Simulation summary

MgGa2GeO6 [C2/c] by r2SCAN => calculated density 5.20 g/cm^3, atomisation energy per atom 5.04 eV per atom